Relaxed structures from a DFT study of an Al vacancy near the interface of SiO2 on the polar faces of Al0.25Ga0.75N

They can include metastable forms and reference structures, such as a clean host or a free molecule. Learned potentials proposed many of the starting structures, and made any amorphous part.

A periodic cell (Al19Ga59H6N75O73Si33, charge +1, net moment 2 μB), relaxed in r2SCAN:
265
Lattice="11.4786 0 0 -0.4415 11.4701 0 0.8757 -0.6175 24.9292" pbc="T T T"
N 8.462 7.166 0.484
N 2.268 8.829 0.452
N 4.593 11.05 0.587
N 9.37 4.148 0.688
N 6.205 4.884 0.748
N 3.258 5.707 0.723
N 0.126 6.437 0.705
N 5.387 7.918 0.687
N 10.719 9.551 0.847
N 7.757 10.312 0.841
N 1.839 0.407 0.877
N 10.34 1.124 0.932
N 7.192 1.9 0.868
N 4.092 2.694 0.946
N 0.995 3.387 0.855
Ga 7.995 5.395 1.246
Ga 10.258 7.701 1.227
Ga 4.06 9.288 1.21
Ga 6.764 0.076 1.33
Ga 3.709 0.844 1.29
Ga 11.119 4.693 1.343
Ga 1.885 7.022 1.262
Ga 7.188 8.502 1.295
Al 1.016 10.056 1.275
Ga 8.981 2.384 1.407
Ga 2.746 3.966 1.429
Al 4.982 6.16 1.374
Al 9.456 10.846 1.434
Al 0.557 1.651 1.464
Ga 5.868 3.16 1.495
N 7.997 5.437 3.245
N 10.243 7.711 3.215
N 4.066 9.218 3.227
N 1.06 9.978 3.205
N 6.743 0.083 3.283
N 3.683 0.862 3.275
N 0.588 1.646 3.332
N 11.134 4.684 3.297
N 4.964 6.204 3.28
N 1.932 7.002 3.262
N 7.126 8.471 3.252
N 9.414 10.787 3.311
N 8.94 2.398 3.359
N 5.862 3.198 3.411
N 2.763 3.99 3.367
Al 5.388 7.972 3.846
Ga 1.912 0.328 3.865
Ga 10.291 1.114 3.931
Ga 7.165 1.869 3.95
Ga 9.356 4.205 3.929
Al 6.28 4.962 3.916
Al 3.218 5.736 3.905
Ga 0.126 6.472 3.88
Ga 8.486 7.208 3.88
Al 2.336 8.749 3.867
Ga 10.742 9.489 3.861
Ga 7.626 10.269 3.889
Ga 4.535 11.033 3.878
Ga 4.075 2.654 3.957
Ga 0.994 3.434 3.966
N 1.893 0.34 5.822
N 6.28 4.956 5.82
N 3.176 5.741 5.817
N 8.505 7.226 5.842
N 5.375 8.002 5.769
N 2.346 8.725 5.817
N 10.729 9.494 5.827
N 4.554 11.03 5.838
N 10.286 1.097 5.877
N 7.139 1.835 5.886
N 4.058 2.659 5.912
N 0.953 3.446 5.911
N 9.402 4.212 5.89
N 0.149 6.438 5.874
N 7.585 10.301 5.851
Al 4.106 9.282 6.343
Al 6.721 0.081 6.449
Ga 8.927 2.382 6.42
Al 1.884 6.956 6.422
Ga 7.158 8.492 6.432
Ga 1.001 10.045 6.421
Ga 9.383 10.764 6.448
Ga 3.652 0.842 6.489
Ga 0.584 1.624 6.483
Ga 5.851 3.171 6.504
Ga 2.731 3.964 6.517
Al 11.14 4.693 6.487
Ga 8.027 5.457 6.512
Ga 4.946 6.204 6.487
Ga 10.274 7.721 6.484
N 4.125 9.279 8.234
N 6.725 0.081 8.331
N 8.915 2.359 8.333
N 3.6 0.891 8.435
N 0.616 1.576 8.443
N 11.132 4.678 8.393
N 1.904 6.968 8.379
N 7.107 8.443 8.396
N 1.043 10.085 8.447
N 9.397 10.734 8.407
N 5.816 3.203 8.473
N 2.742 3.957 8.482
N 7.967 5.441 8.483
N 4.975 6.196 8.5
N 10.26 7.741 8.451
Ga 2.376 8.773 8.641
Ga 10.262 1.107 8.903
Al 5.346 8.004 8.868
Ga 7.162 1.857 9.029
Al 4.053 2.672 8.97
Ga 9.331 4.128 8.956
Ga 0.123 6.466 9.048
Ga 7.567 10.241 8.959
Al 1.916 0.358 9.109
Ga 0.967 3.392 9.091
Ga 8.474 7.231 9.105
Ga 10.773 9.507 9.081
Ga 4.525 11.06 9.058
Al 6.255 4.93 9.155
Ga 3.202 5.72 9.223
N 4.969 8.231 10.671
N 10.245 1.099 10.811
N 4.019 2.718 10.811
N 9.278 3.991 10.863
N 7.606 10.192 10.893
N 4.54 11.125 10.929
N 7.243 1.83 10.97
N 0.148 6.452 10.964
N 1.9 0.418 11.056
N 0.85 3.33 11.103
N 8.554 7.199 11.082
N 10.809 9.573 11.073
N 6.299 4.86 11.177
Ga 9.353 10.788 11.222
N 3.134 5.701 11.263
Ga 3.771 0.92 11.456
Ga 10.948 4.647 11.493
Ga 6.691 0.027 11.564
Al 0.433 1.53 11.569
Al 8.959 2.263 11.565
Ga 5.81 2.974 11.561
Ga 8.175 5.374 11.584
N 5.538 7.803 11.717
Ga 2.702 3.747 11.752
Ga 10.342 7.744 11.783
Ga 7.367 8.523 11.869
Ga 4.937 5.961 12.089
Al 1.604 6.346 12.084
Ga 0.745 10.435 12.161
O 5.137 1.964 13.024
O 9.88 5.329 12.958
O 11.607 0.487 13.08
O 9.489 2.027 13.217
O 1.828 9.44 13.232
O 7.119 -0.054 13.298
H 2.664 3.56 13.271
H 10.537 8.01 13.277
O 0.88 5.825 13.553
O 7.746 8.927 13.575
O 5.013 5.811 13.889
Si 10.289 0.919 14.077
Si 10.9 5.538 14.229
Si 7.472 10.384 14.225
O 8.986 11.056 14.413
O 3.379 7.741 14.508
Si 5.373 2.314 14.595
O 6.631 3.383 14.606
Si 2.742 9.239 14.591
O 3.947 10.329 14.679
O 10.828 4.165 15.049
O 4.01 2.965 15.132
Si 4.137 6.422 15.104
O 10.397 6.713 15.203
O 10.904 1.545 15.418
O 5.656 1.038 15.527
O 2.971 5.353 15.507
O 7.984 5.642 15.52
O 6.52 10.233 15.543
Si 5.052 10.91 15.744
O 1.49 3.076 15.846
Si 7.299 4.175 15.862
O 1.886 9.346 15.945
Si 11.373 2.984 15.998
Si 2.926 3.795 15.961
Si 9.091 6.696 16.156
O 5.045 6.733 16.448
O 8.672 8.253 16.396
O 8.372 3.169 16.526
O 10.933 9.66 16.635
O 6.099 4.417 16.922
Si 0.936 9.345 17.239
O 4.509 10.616 17.24
Si 9.458 9.397 17.254
O 8.559 10.731 17.438
O 10.754 3.111 17.498
O 3.27 3.731 17.512
O 9.535 6.131 17.606
Si 5.683 5.809 17.655
Si 9.176 2.993 17.932
O 0.993 7.905 18.01
O 1.397 10.519 18.279
O 7.046 6.315 18.402
O 8.865 1.58 18.626
Si 8.395 0.041 18.746
Si 5.238 -0.402 18.777
O 6.808 -0.064 18.85
Si 3.26 4.614 18.846
O 4.586 5.556 18.811
Si 8.533 5.764 18.83
O 9.788 8.914 18.77
O 8.658 4.147 18.959
O 1.953 5.565 18.962
O 4.441 0.981 19.097
Si 1.427 7.053 19.332
Si 1.61 -0.377 19.792
O 4.38 9.831 19.764
O 2.048 1.169 19.995
O 3.336 3.462 19.958
O 2.663 7.823 20.025
Si 3.525 1.863 20.121
Si 9.849 9.851 20.103
O 8.545 10.801 20.089
O 9.004 6.448 20.201
O 11.094 10.878 20.157
O 11.645 6.869 20.356
Si 3.25 9.159 20.724
O 2.054 10.246 20.849
Si 10.206 7.128 21.045
O 9.961 8.723 21.245
O 4.282 1.843 21.541
O 5.797 -0.266 22.071
O 3.634 8.717 22.254
Si 5.229 1.127 22.605
O 10.078 6.47 22.551
O 5.325 4.181 23.231
O 1.557 7.296 23.226
O 6.134 8.622 23.156
O 11.447 4.277 23.283
O 2.724 4.679 23.348
O 6.412 1.923 23.385
O 10.176 1.906 23.384
O 8.752 4.095 23.383
O 7.373 6.245 23.392
O 1.534 0.875 23.499
O 4.644 6.602 23.536
Si 2.682 8.379 23.546
Ga 6 10.357 23.519
O 8.185 -0.568 23.572
O 8.715 8.325 23.561
O 10.322 10.34 23.614
Ga 6.991 3.705 23.724
Ga 1.167 5.564 23.673
Si 8.93 6.739 23.667
O 1.949 9.843 23.7
O 4.126 0.586 23.753
Si 10.182 3.453 23.796
Si 4.173 5.064 23.845
Si 6.12 7.221 23.834
Ga 11.264 0.585 23.875
Si 2.687 -0.074 24.042
Si 8.848 9.85 23.996
H 8.034 1.262 24.77
H 1.9 2.759 24.758
H 11.542 9.029 24.755
H 5.063 2.13 24.862

A periodic cell (Al19Ga59H6N75O73Si33, charge -1, net moment 2 μB), relaxed in r2SCAN:
265
Lattice="11.4786 0 0 -0.4415 11.4701 0 0.8757 -0.6175 24.9292" pbc="T T T"
N 2.331 8.823 0.448
N 8.517 7.156 0.498
N 4.655 11.053 0.578
N 9.438 4.141 0.676
N 6.269 4.88 0.74
N 3.325 5.702 0.718
N 0.191 6.431 0.702
N 5.445 7.924 0.686
N 1.067 3.382 0.84
N 10.785 9.55 0.841
N 1.916 0.41 0.861
N 10.41 1.118 0.918
N 7.261 1.894 0.857
N 4.166 2.681 0.936
N 7.819 10.322 0.851
Ga 10.326 7.699 1.237
Ga 4.125 9.293 1.221
Ga 3.779 0.836 1.311
Ga 11.188 4.686 1.341
Ga 8.063 5.385 1.257
Ga 1.952 7.019 1.271
Ga 7.249 8.507 1.31
Al 1.085 10.056 1.274
Ga 6.822 0.077 1.35
Ga 9.052 2.378 1.404
Ga 2.82 3.958 1.423
Al 5.051 6.161 1.375
Al 9.524 10.844 1.44
Al 0.628 1.646 1.455
Ga 5.942 3.156 1.492
N 8.082 5.437 3.237
N 2.018 7.007 3.248
N 10.323 7.713 3.209
N 4.152 9.221 3.215
N 1.147 9.976 3.188
N 6.818 0.082 3.296
N 3.771 0.847 3.279
N 0.671 1.639 3.314
N 9.023 2.397 3.344
N 11.217 4.682 3.281
N 5.051 6.209 3.272
N 7.206 8.475 3.254
N 9.497 10.788 3.308
N 5.953 3.197 3.4
N 2.851 3.988 3.352
Ga 1.993 0.319 3.877
Ga 10.374 1.116 3.938
Ga 4.166 2.647 3.947
Ga 9.442 4.202 3.931
Al 6.367 4.965 3.916
Al 3.305 5.74 3.905
Ga 0.213 6.473 3.882
Ga 8.567 7.211 3.891
Al 5.47 7.981 3.865
Al 2.428 8.755 3.881
Ga 10.835 9.493 3.871
Ga 7.713 10.269 3.909
Ga 4.618 11.014 3.921
Ga 7.257 1.868 3.963
Ga 1.077 3.427 3.953
N 1.99 0.333 5.812
N 6.387 4.962 5.804
N 3.282 5.751 5.799
N 0.251 6.444 5.848
N 8.592 7.235 5.836
N 5.472 8.02 5.77
N 2.464 8.736 5.796
N 10.842 9.505 5.813
N 10.379 1.109 5.867
N 7.249 1.837 5.891
N 4.166 2.649 5.879
N 1.048 3.438 5.879
N 9.504 4.212 5.872
N 7.689 10.308 5.856
N 4.654 11.004 5.88
Al 1.992 6.99 6.436
Al 6.83 0.083 6.469
Ga 3.745 0.838 6.478
Ga 0.681 1.615 6.486
Ga 9.039 2.396 6.458
Ga 5.953 3.179 6.489
Ga 2.832 3.959 6.467
Al 11.246 4.696 6.471
Ga 8.138 5.457 6.522
Ga 5.063 6.23 6.485
Ga 10.374 7.734 6.47
Ga 7.247 8.502 6.471
Al 4.194 9.246 6.456
Ga 1.129 10.024 6.478
Ga 9.498 10.772 6.455
N 2.011 6.977 8.322
N 6.844 0.104 8.353
N 3.723 0.885 8.418
N 0.723 1.571 8.424
N 9.039 2.388 8.372
N 5.926 3.214 8.437
N 2.866 3.92 8.396
N 11.254 4.67 8.353
N 10.368 7.757 8.408
N 7.232 8.477 8.417
N 4.254 9.222 8.365
N 1.157 10.096 8.424
N 9.518 10.762 8.388
N 8.098 5.438 8.472
N 5.121 6.218 8.454
Al 4.171 2.67 8.94
Ga 10.38 1.111 8.961
Ga 7.271 1.9 9.025
Ga 9.487 4.165 9.032
Ga 3.329 5.698 9.043
Ga 0.225 6.467 8.981
Ga 2.467 8.771 9.046
Ga 7.727 10.274 8.988
Ga 4.627 11.035 8.981
Al 2.025 0.356 9.098
Ga 1.092 3.382 9.065
Al 6.376 4.941 9.133
Ga 8.602 7.239 9.1
Al 5.519 7.978 9.072
Ga 10.884 9.525 9.084
N 4.133 2.746 10.769
N 5.143 -0.16 10.88
N 10.36 1.137 10.862
N 9.501 4.097 10.942
N 0.262 6.468 10.904
N 2.378 8.693 10.921
N 7.779 10.287 10.919
N 7.327 1.926 10.975
N 1.041 3.293 11.014
N 3.271 5.72 11.02
N 8.653 7.227 11.035
N 5.715 7.8 10.968
N 2.046 0.394 11.05
N 6.377 4.899 11.096
N 10.918 9.571 11.053
Al 1.981 6.993 11.293
Ga 9.548 10.822 11.409
Ga 11.264 4.676 11.543
Ga 6.917 0.117 11.553
Ga 3.819 1.036 11.563
Al 0.594 1.513 11.622
Al 9.082 2.367 11.578
Ga 5.867 3.061 11.571
Ga 8.218 5.403 11.641
Ga 2.8 3.903 11.651
Ga 10.449 7.751 11.74
Ga 7.364 8.533 11.709
Ga 1.301 10.021 11.742
Ga 5.024 6.18 11.817
O 5.017 1.967 13.029
O 11.63 0.876 13.198
H 2.844 3.809 13.171
O 6.962 -0.041 13.318
O 9.283 2.068 13.269
O 11.375 5.119 13.297
H 10.559 7.848 13.261
O 8.668 5.244 13.377
O 7.521 8.913 13.478
O 1.712 9.803 13.507
O 4.949 6.08 13.645
Si 10.239 1.017 14.036
Si 7.435 10.389 14.124
O 9.003 11.016 14.062
Si 10.053 5.242 14.194
O 3.176 7.772 14.505
Si 5.127 2.29 14.637
O 6.307 3.434 14.726
Si 2.686 9.319 14.675
O 4.035 10.237 14.722
Si 4.04 6.46 14.926
O 3.663 2.776 15.137
O 10.081 4.02 15.244
O 2.921 5.302 15.232
O 10.048 6.563 15.173
O 10.622 1.488 15.538
O 6.626 10.34 15.55
O 5.525 1.037 15.56
O 1.089 3.311 15.706
Si 5.102 10.896 15.748
Si 2.627 3.819 15.812
O 7.664 5.643 15.849
Si 11.009 2.989 16.034
Si 7.026 4.131 16.012
O 1.952 9.414 16.116
O 4.917 6.685 16.328
Si 8.878 6.691 16.261
O 8.58 8.289 16.498
O 8.031 3.068 16.702
O 10.891 9.64 16.665
O 5.81 4.345 17.07
O 4.587 10.537 17.245
Si 0.889 9.347 17.298
Si 9.422 9.415 17.319
O 2.909 3.836 17.385
O 8.557 10.774 17.538
O 10.519 3.091 17.596
Si 5.475 5.831 17.625
O 9.365 6.19 17.729
Si 8.947 2.994 18.044
O 0.923 7.882 18.03
O 1.286 10.499 18.392
O 6.815 6.321 18.459
O 4.303 5.664 18.724
Si 8.341 0.036 18.85
O 8.704 1.601 18.809
Si 3.065 4.613 18.767
O 9.796 8.965 18.841
Si 4.768 10.982 18.785
Si 8.314 5.798 18.899
O 6.765 -0.154 18.968
O 8.447 4.183 19.048
O 4.378 0.885 19.062
O 1.748 5.504 19.073
Si 1.291 7.029 19.363
O 4.313 9.738 19.747
O 3.339 3.411 19.802
Si 1.572 -0.385 19.899
O 2.039 1.157 20.078
Si 3.53 1.834 20.081
O 2.52 7.788 20.086
Si 9.819 9.873 20.192
O 8.516 10.814 20.189
O 8.795 6.495 20.274
O 11.481 6.876 20.344
O 11.069 10.889 20.334
Si 3.194 9.102 20.738
O 2.052 10.237 20.922
Si 10.065 7.13 21.057
O 9.861 8.721 21.311
O 4.366 1.871 21.464
O 5.83 -0.275 22.057
O 3.659 8.664 22.243
Si 5.276 1.139 22.559
O 10.049 6.448 22.554
O 5.371 4.171 23.227
O 1.582 7.3 23.245
O 6.16 8.624 23.152
O 6.469 1.922 23.34
O 11.491 4.288 23.266
O 2.777 4.681 23.343
O 10.247 1.903 23.368
O 8.801 4.074 23.377
O 7.399 6.231 23.409
O 1.582 0.857 23.482
O 4.691 6.597 23.538
Ga 6.045 10.365 23.513
O 8.235 -0.578 23.56
O 8.726 8.311 23.616
Si 2.73 8.363 23.559
O 10.366 10.324 23.608
O 4.163 0.628 23.705
Ga 7.04 3.698 23.721
Ga 1.217 5.561 23.678
Si 8.95 6.725 23.702
O 2.025 9.841 23.702
Si 10.238 3.447 23.788
Si 4.227 5.059 23.848
Si 6.16 7.228 23.842
Ga 11.316 0.569 23.868
Si 2.751 -0.071 24.029
Si 8.893 9.845 24.009
H 1.972 2.756 24.744
H 11.605 9.023 24.749
H 8.103 1.245 24.761
H 5.132 2.1 24.851

A periodic cell (Al19Ga59H6N75O73Si33, net moment 1 μB), relaxed in r2SCAN:
265
Lattice="11.4786 0 0 -0.4415 11.4701 0 0.8757 -0.6175 24.9292" pbc="T T T"
N 2.26 8.828 0.443
N 8.455 7.163 0.481
N 4.584 11.046 0.582
N 9.363 4.144 0.683
N 6.198 4.879 0.744
N 3.252 5.702 0.713
N 0.118 6.433 0.696
N 5.381 7.913 0.68
N 10.71 9.547 0.839
N 7.749 10.309 0.837
N 1.831 0.404 0.868
N 10.333 1.119 0.93
N 7.184 1.895 0.866
N 4.083 2.687 0.945
N 0.986 3.381 0.853
Ga 7.987 5.392 1.249
Ga 10.252 7.698 1.233
Ga 4.052 9.283 1.211
Ga 6.754 0.072 1.337
Ga 3.698 0.838 1.301
Ga 11.112 4.69 1.346
Ga 1.877 7.017 1.261
Ga 7.179 8.498 1.3
Al 1.006 10.053 1.275
Ga 8.972 2.38 1.41
Ga 2.737 3.962 1.431
Al 4.973 6.156 1.375
Al 9.448 10.84 1.438
Al 0.55 1.645 1.469
Ga 5.859 3.155 1.497
N 7.985 5.431 3.241
N 1.921 6.994 3.245
N 10.234 7.705 3.213
N 4.056 9.211 3.211
N 1.049 9.972 3.192
N 6.73 0.075 3.284
N 3.67 0.852 3.275
N 0.579 1.636 3.333
N 11.124 4.679 3.294
N 4.952 6.199 3.276
N 7.114 8.465 3.25
N 9.405 10.778 3.309
N 8.929 2.392 3.356
N 5.85 3.192 3.408
N 2.753 3.985 3.364
Ga 1.901 0.311 3.882
Ga 10.281 1.105 3.937
Ga 9.347 4.199 3.932
Al 6.267 4.958 3.919
Al 3.203 5.733 3.912
Ga 0.121 6.468 3.891
Ga 8.476 7.203 3.884
Al 5.372 7.969 3.854
Al 2.323 8.742 3.863
Ga 10.739 9.484 3.875
Ga 7.617 10.262 3.896
Ga 4.521 11.019 3.89
Ga 7.153 1.862 3.954
Ga 4.062 2.646 3.962
Ga 0.983 3.426 3.969
N 1.88 0.315 5.828
N 6.266 4.949 5.818
N 3.159 5.739 5.816
N 8.488 7.219 5.839
N 5.352 8 5.768
N 2.332 8.713 5.774
N 10.729 9.486 5.83
N 7.575 10.293 5.849
N 4.536 11.014 5.84
N 10.271 1.087 5.875
N 7.125 1.825 5.884
N 4.042 2.65 5.908
N 0.94 3.434 5.907
N 9.39 4.204 5.886
N 0.143 6.433 5.873
Ga 8.914 2.373 6.423
Ga 7.134 8.484 6.434
Al 4.053 9.265 6.379
Al 6.703 0.067 6.451
Ga 3.637 0.829 6.495
Ga 0.575 1.606 6.484
Ga 5.834 3.162 6.504
Ga 2.716 3.963 6.519
Al 11.132 4.688 6.488
Ga 8.013 5.45 6.513
Ga 4.928 6.202 6.49
Al 1.882 6.98 6.458
Ga 10.264 7.715 6.484
Ga 1.024 10 6.477
Ga 9.38 10.749 6.453
N 4.077 9.265 8.236
N 6.709 0.073 8.327
N 8.899 2.351 8.333
N 3.585 0.881 8.437
N 0.598 1.564 8.438
N 11.115 4.662 8.388
N 1.89 6.959 8.368
N 10.24 7.73 8.445
N 7.087 8.432 8.393
N 1.045 10.052 8.446
N 9.381 10.721 8.407
N 5.796 3.193 8.469
N 2.729 3.94 8.477
N 7.95 5.43 8.482
N 4.96 6.193 8.492
Ga 10.246 1.094 8.901
Al 5.309 8.015 8.859
Ga 7.144 1.845 9.024
Al 4.032 2.658 8.971
Ga 9.32 4.12 8.956
Ga 0.126 6.461 9.027
Ga 7.549 10.23 8.954
Ga 4.503 11.016 9.044
Al 1.892 0.321 9.082
Ga 0.954 3.379 9.088
Al 6.227 4.926 9.141
Ga 8.459 7.227 9.095
Ga 2.396 8.735 9.084
Ga 10.784 9.496 9.07
Ga 3.172 5.723 9.204
N 4.918 8.249 10.654
N 10.224 1.088 10.809
N 3.997 2.701 10.816
N 9.261 3.99 10.869
N 11.593 6.433 10.942
N 7.585 10.184 10.887
N 4.536 11.123 10.922
N 1.875 0.399 11.031
N 7.231 1.83 10.961
N 0.833 3.312 11.098
N 8.527 7.19 11.078
N 10.786 9.557 11.067
N 6.266 4.855 11.156
N 3.118 5.666 11.248
Ga 9.336 10.772 11.211
Ga 3.734 0.894 11.398
Ga 5.791 2.97 11.549
Ga 10.941 4.64 11.492
Ga 8.129 5.367 11.532
Ga 6.68 0.031 11.557
Al 0.419 1.51 11.559
Al 8.945 2.258 11.564
N 5.495 7.801 11.699
Ga 2.678 3.745 11.758
Ga 10.319 7.723 11.768
Ga 7.32 8.512 11.855
Al 1.607 6.417 12.013
Ga 4.904 5.97 12.069
Ga 0.763 10.387 12.109
O 5.179 1.997 13.038
O 9.946 5.314 12.979
O 11.6 0.487 13.072
O 9.477 2.032 13.217
O 7.126 -0.046 13.291
H 2.634 3.521 13.275
H 10.51 8.003 13.26
O 1.827 9.464 13.263
O 0.944 5.925 13.531
O 7.746 8.936 13.555
O 4.998 5.807 13.877
Si 10.294 0.927 14.065
Si 10.983 5.579 14.216
Si 7.482 10.39 14.211
O 8.989 11.067 14.425
O 3.41 7.768 14.541
Si 5.422 2.339 14.596
O 6.682 3.405 14.616
Si 2.757 9.259 14.599
O 3.957 10.358 14.688
O 10.957 4.217 15.067
Si 4.144 6.424 15.1
O 4.071 3.001 15.152
O 10.444 6.736 15.202
O 10.913 1.573 15.4
O 5.696 1.058 15.532
O 2.972 5.362 15.52
O 8.024 5.661 15.529
O 6.535 10.237 15.536
Si 5.076 10.931 15.739
O 1.552 3.024 15.869
Si 7.349 4.19 15.867
Si 11.429 2.99 15.99
Si 2.961 3.8 15.967
O 1.913 9.363 15.966
Si 9.139 6.713 16.148
O 5.07 6.714 16.443
O 8.705 8.268 16.392
O 8.432 3.187 16.519
O 10.954 9.69 16.648
O 6.158 4.415 16.944
Si 0.956 9.366 17.248
O 4.542 10.638 17.242
Si 9.476 9.415 17.253
O 8.568 10.743 17.443
O 10.807 3.115 17.496
O 3.306 3.754 17.521
O 9.576 6.155 17.605
Si 5.719 5.81 17.654
Si 9.229 3.006 17.926
O 1.002 7.926 18.023
O 1.419 10.538 18.29
O 7.081 6.328 18.401
O 8.904 1.596 18.625
Si 5.26 -0.379 18.777
Si 8.417 0.062 18.75
O 4.627 5.568 18.82
Si 8.57 5.779 18.822
O 9.803 8.932 18.772
O 6.829 -0.029 18.866
Si 3.293 4.636 18.852
O 8.709 4.162 18.951
O 1.988 5.59 18.969
O 4.453 1.001 19.093
Si 1.447 7.074 19.339
Si 1.629 -0.355 19.799
O 4.401 9.853 19.767
O 2.061 1.194 19.996
O 3.356 3.483 19.966
O 2.68 7.853 20.027
Si 3.541 1.883 20.119
Si 9.868 9.864 20.107
O 8.567 10.818 20.093
O 9.03 6.46 20.198
O 11.114 10.891 20.165
O 11.668 6.878 20.367
Si 3.27 9.184 20.732
O 2.08 10.277 20.857
Si 10.225 7.138 21.051
O 9.983 8.733 21.245
O 4.299 1.852 21.538
O 5.794 -0.271 22.076
O 3.641 8.728 22.259
Si 5.229 1.125 22.608
O 10.084 6.477 22.555
O 5.322 4.176 23.224
O 1.562 7.293 23.212
O 6.137 8.618 23.151
O 11.441 4.277 23.276
O 2.721 4.68 23.336
O 6.412 1.919 23.387
O 10.175 1.906 23.375
O 8.746 4.089 23.374
O 7.375 6.246 23.386
O 1.525 0.873 23.49
O 4.645 6.597 23.526
Si 2.678 8.381 23.545
Ga 5.992 10.352 23.527
O 8.178 -0.57 23.565
O 8.716 8.327 23.552
O 10.313 10.343 23.606
O 4.115 0.59 23.743
Ga 6.986 3.703 23.728
Ga 1.163 5.562 23.671
Si 8.93 6.742 23.668
O 1.94 9.843 23.689
Si 10.177 3.451 23.793
Si 4.17 5.06 23.84
Si 6.118 7.218 23.831
Ga 11.258 0.585 23.88
Si 2.679 -0.075 24.037
Si 8.842 9.851 23.995
H 11.53 9.024 24.748
H 8.024 1.254 24.769
H 1.891 2.751 24.757
H 5.051 2.12 24.861
